First-principles data

N on O's site in amorphous InGaZnO4 of low density (5.53 g/cm³), at an O site originally bonded to Ga at 1.88 Å, Zn at 1.96 Å, Zn at 2.03 Å, Zn at 2.12 Å / HSE06 (remark: a learned potential made the glass; not checked against measurements, and a related check on crystals missed; a single hole may be bound too weakly; one site in one model; includes a lasting rearrangement of the glass) / E_CBM - E(1+/0) 0.31 eV / E_CBM - E(0/1-) 1.14 eV / E(1+/0) - E_VBM 2.06 eV / E(0/1-) - E_VBM 1.23 eV
monoclinic hafnia, nickel substituting for hafnium, charge +2, spin 1, about C1 symmetry, nucleus: Ni with 6 O at 1.84 to 2.01 Å, part of the defect, 1.94 Å from the atom with the most spin / HSE06 (remark: transition-metal guests' couplings missed their lab check; a lower, rearranged state exists; the orbital term is left out, and may be large) / axial nickel-61 hyperfine coupling constant b (convention A∥ = a + 2b) 0.70 MHz
the gas-phase ion-pair formation e⁻ + AlCl2(hfac) → AlCl(hfac)⁺ + Cl⁻ + e⁻, hfac: hexafluoroacetylacetonato / PBE0-D3(BJ)//ωB97X-D3(BJ) (remark: not checked against measurements) / minimum energy thermochemically required for the reaction at 0 K 8.29 eV
rock-salt magnesium oxide, hydrogen interstitial migration, path: the lowest for long-range travel, charge +1 / HSE06 (remark: a rival form or path lies close; not checked against measurements) / ΔVm (> 0 if the migration barrier rises under compression) -0.5 Å^3 / dE_m/dε for in-plane biaxial strain, (001) plane (ε > 0 in tension, min. over orientations) -25 meV/% / strain derivative of the migration barrier for biaxial strain in the (001) plane (tensile positive), maximum over orientations 23 meV/% / lowest (signed) strain coefficient of the migration energy among orientations, under uniaxial tension along [110] -84 meV/% / largest (most positive) strain coefficient of the migration energy among orientations, under uniaxial tension along [110] 60 meV/%
clean TiN(100) surface, reaction Ru(EtCp)2 → C14H17Ru* + H* (by C-H scission, on the surface's metal atoms; Ru(EtCp)2 = bis(ethylcyclopentadienyl)ruthenium) at a full inhibitor layer of pivalic acid (bound by tBuCOOH → C5H9O2* + ½ H2; 3.9 per nm²), 1.78 nm² supercell, gas pressure 10 Pa / transition-state theory on rev-vdW-DF2//r2SCAN+rVV10 (remark: not checked against measurements; from a constrained structure, not a true saddle; its electronic state is in doubt; the reference layer relaxed to a lower form; with estimated vibrations) / Arrhenius activation energy of the reaction from the adsorbed state at 250 °C 3.03 eV / log10 of the forward rate constant from the adsorbed state (s⁻¹) at 250 °C -15.7
clean Mo(110), reaction MoO2Cl2 → MoOCl2* + O* at a full inhibitor layer of butylamine (bound by BuNH2 → C4H10N* + ½ H2; 5.9 per nm²), less one molecule per cell,, 1.54 nm² supercell, gas pressure 10 Pa / transition-state theory on r2SCAN+rVV10 (remark: not checked against measurements; from a constrained structure, not a true saddle; the top may be a constrained point on the way into the layer; with estimated vibrations) / lg of the reactive collision probability at the surface at 400 °C -0.1
non-crystalline Ga-Zn oxide of metal composition Ga:Zn = 2:1, Zn atom (neighbours O at 1.86, 1.86 and 1.92 Å; H at 1.68 Å; nearest metal Zn at 3.08 Å; 1.68 Å from the defect) at interstitial H (charge 0; as H on metal; nearest metals Zn at 1.7 Å, Zn at 2.8 Å, Ga at 3.2 Å, Ga at 3.3 Å and Ga at 3.4 Å) / HSE06 on r2SCAN geometries (remark: a learned potential made the glass; this form is never the stable one in HSE06) / local s spin magnetization inside the PAW sphere -0.015 electrons / p component of the local spin magnetization in the PAW sphere 0.038 electrons / d-orbital spin population in the atom's PAW sphere 0.081 electrons
the aqueous oxidation of the Si-Si bond of SiH(SiH3)(OH)-SiH3 (a cluster model of silicon) by peracetic acid, 3 further explicit waters, etchant at 1 mol/L, multistep oxidation / ωB97M-V/C-PCM//B3LYP-D4 (remark: this method missed its lab check; the change with temperature is unreliable) / decadic logarithm of the Eyring–Polanyi rate per bond in s⁻¹ at 80 °C with etchant at 1 mol dm⁻³ -2.3
one Cl atom on unsupported pristine monolayer WS2 in the 1H phase / transition-state theory on r2SCAN+rVV10 (remark: not checked against measurements; the atom probably desorbs more easily than it passes; rough, by a factor of ten or more; no tunnelling) / log10 k (k in s⁻¹) for crossing the sheet's penetration barrier at 25 °C, starting from the landing site -134.9 / log10 of the prefactor for crossing the barrier through the sheet in s⁻¹ (from where it lands, 25 °C) 10.3 / log10 k (k in s⁻¹) for crossing the sheet's penetration barrier at 400 °C, starting from the landing site -53.8 / log10 of the prefactor for crossing the barrier through the sheet in s⁻¹ (from where it lands, 400 °C) 10.5
gas-phase dissociative ionization e⁻ + SiF3(acac) → SiF2(acac)⁺ + F + 2 e⁻, acac: acetylacetonato / B2GP-PLYP-D3(BJ)//ωB97X-D3(BJ) (remark: not checked against measurements) / minimum energy thermochemically required for the reaction at 0 K 11.24 eV
gaseous SO2Cl2, name: sulfuryl chloride / binary-encounter-Bethe (BEB) theory on Hartree-Fock orbitals with an ωB97M-V threshold (remark: not checked against measurements) / total electron ionization cross section at 15 eV 0.520 Å² / total electron ionization cross section at 20 eV 2.42 Å² / total electron ionization cross section at 30 eV 5.79 Å² / total electron ionization cross section at 50 eV 9.03 Å² / total electron ionization cross section at 70 eV 10.1 Å² / total electron ionization cross section at 100 eV 10.1 Å²
diamond cubic silicon in Fd-3m, pair made of a carbon substitutional and a sulfur substitutional, charge +1, spin 1/2, about C3v symmetry, nucleus: Si with 4 Si at 2.35 to 2.37 Å, 3.37 Å from the atom with the most spin, mean of 3 alike / PBEsol on HSE06 geometries (remark: sensitive to the k-mesh) / spin density integrated over the atom's Voronoi cell 0.026 electrons
fluorite cerium dioxide, tungsten substituting for cerium / HSE06 / full width at half maximum of the emission band at room temperature for hole capture at charge +1 0.61 eV
the gas-phase reaction Sn(tBu)(NMe2)3 + HF → Sn(tBu)F(NMe2)2 + HNMe2 / ωB97M-V//PBE0-D3(BJ) (remark: not checked against measurements) / ΔH_298K for the reaction -75.0 kJ/mol / ΔrG (298 K, 1 bar) -88 kJ/mol / ΔrG (500 K, 1 bar) -97 kJ/mol / ΔrG (700 K, 1 bar) -105 kJ/mol
cubic Y3GaC in Pm-3m, structure optimized with r2SCAN / r2SCAN + Boltzmann transport with a constant mean free path (remark: this method missed its lab check; its Fermi surface is small, so slight doping could change this greatly) / apparent carrier concentration from the magnitude of the mean Hall coefficient at 295 K 0.0335 ×10²² cm⁻³ / Hall mobility per nanometre of carrier mean free path (T = 295 K) 6.27 cm² V⁻¹ s⁻¹
the aqueous reaction H2O2 + Si(SiH3)2(OSiH3)2 → H2O + Si(SiH3)(OSiH3)3, undissociated molecules at 1 mol/L in pure water, no explicit solvent / DLPNO-CCSD(T)/CBS//B3LYP-D4 plus ωB97M-V/SMD solvation (remark: checked against only a few measurements) / Gibbs free energy change for the reaction at 25 °C -558.3 kJ/mol
clean Ta(110), C atom (in C2H3O; bonded to 3 H and C) of reacted acetic acid (split into C2H3O (on Ta) and OH (on Ta)), θ = 0.81 nm⁻² / PBEsol ΔSCF on r2SCAN+rVV10 geometries (remark: other products may be lower) / BE(C 1s) relative to the Fermi edge with single-line experimental calibration 284.76 eV
β-Ga2O3 (C2/m) with Mo on 4.17% of the Ga sites (1.6×10²¹ cm⁻³), periodic array of neutral dopants, site beside 6 O, at the undoped r2SCAN lattice, no spin-orbit coupling / TASK on r2SCAN geometries (remark: not checked against measurements) / valence-band shift ΔEv relative to the undoped crystal, aligned at the host cores -0.036 eV / unfolded spectral weight of the valence band maximum 98 % / projection of the VBM state onto Mo 0.1 % / exchange splitting of the valence band maximum (minority minus majority spin) 0.013 eV / ΔE_CBM (doped minus undoped, host cores aligned) 0.124 eV / unfolded spectral weight of the conduction band minimum 96 %
substitutional magnesium on an titanium site in a-TiN, averaged over the different sites / r2SCAN (remark: not checked against measurements; a learned potential made the glass; sites were chosen for an easy hop of the host's atom) / impurity–vacancy binding energy with a neighboring V_Ti (positive values mean attraction) 0.07 eV / hopping barrier to a neighbouring vacant Ti site 0.51 eV / vacancy-hop activation energy relative to Ti self-diffusion (migration barrier difference minus binding energy) -0.89 eV
isolated neutral Ne–Ag atom pair, lowest electronic state found, head-on collision, vs. center-of-mass energy / scalar-relativistic ωB97M-V (remark: not checked against measurements) / r_min(E = 1000 eV) 0.4886 angstrom / r_min(E = 3000 eV) 0.3204 angstrom
tetragonal YCu2Si2 in I4/mmm / PBEsol + Boltzmann transport (remark: the same calculation in r2SCAN missed its lab check) / electrical resistivity due to phonon scattering at 373 K, current along a 12.3 μΩ·cm / electrical resistivity due to phonon scattering at 373 K, current along c 11.5 μΩ·cm / direction-averaged phonon-limited resistivity at 373 K 12.1 μΩ·cm
amorphous Al2O3 with 7.2×10¹⁴ OH/cm², reaction [C3H7O]* + Mo(CO)6 → [C3H7O]Mo(CO)5* + CO at a full inhibitor layer of isopropanol (bound by iPrOH + OH* → C3H7O* + H2O; 3.6 per nm²), 1.11 nm² supercell, gas pressure 10 Pa / transition-state theory on HSE06-D3(BJ)//r2SCAN+rVV10 (remark: not checked against measurements; one patch of a glass that a learned potential made; the slab has a lower form; with estimated vibrations) / log10 of the site-normalised net rate (s⁻¹) at 150 °C, parallel reactions not considered -16.9 / log10 of the site-normalised net rate (s⁻¹) at 250 °C, parallel reactions not considered -13.8 / log10 of the site-normalised net rate (s⁻¹) at 350 °C, parallel reactions not considered -11.6
AlN (10-10) face with all top aluminum sites singly occupied by NH2 and all top nitrogen sites singly occupied by hydrogen, Hf atom (in C6H18HfN3; bonded to 3 N, and to 2 N of the surface) of the adsorbed product of the step N-H* + Hf(NMe2)4 → N-Hf(NMe2)3* + HNMe2, θ = 1.08 nm⁻² / PBEsol ΔSCF on r2SCAN+rVV10 geometries (remark: its lab check passed, but had no case like this; its calibration, in a metal, may not carry over; the product may have lower forms; less sure for a transition metal in a compound) / Hf 4f7/2 core-level binding energy (CLBE, from the surface's pre-adsorption vacuum level, aligned to one measured peak) 18.70 eV
HfO2 (polar orthorhombic, No. 29) doped with Sc and P on 9.38% and 9.38% of the cation sites respectively, no applied stress, one SQS realization with cell contents Hf26Sc3P3O64 / r2SCAN+rVV10 / tr(ε^S)/3 (static, relative) 22.5 / low-frequency dielectric constant along [100], the long axis, at constant strain 19.6 / static dielectric constant along b at fixed strain 21.2 / εc at fixed strain (static, polar axis) 26.6